Simulation summary

crystal; space group; theory; remark; largest local magnetic moment (spin contribution) [Bohr magnetons]
SnVAsO6; P312; HSE06; not the ground state; 1.612
BaSrLaRuO₆; #146; HSE06; not the ground state; 1.891